First-principles data

GeYZr in I4/mmm, tetragonal
functional: r2SCAN
minimum zirconium–germanium bond distance d_min: 2.93 Å
minimum yttrium–germanium bond distance d_min: 3.04 Å

Cs2Rb2HgP2 in R-3m
functional: r2SCAN+rVV10
minimum mercury–phosphorus bond distance d_min: 2.39 Å
minimum rubidium–phosphorus bond distance d_min: 3.30 Å
minimum cesium–phosphorus bond distance d_min: 3.65 Å